According to PBEsol, Cd1 Mg1 S4 Zn2 [R3m, rhombohedral] (-3.6% [11-20] uniaxial strain) has a calculated direct band gap of 1.467 eV.
At the PBEsol+D3(BJ) level, MgCd4S5 [I-4] shows a calculated direct band gap of 1.394 eV.
According to r²SCAN, Cl3 Fr1 Tl2 [I4/mmm, tetragonal] has a volume per atom of 37.8 Å³/atom.
According to PET-OMAD-S (machine-learned potential), In1 Mg1 Pt1 [F-43m, cubic] has an incompressibility of 87 GPa.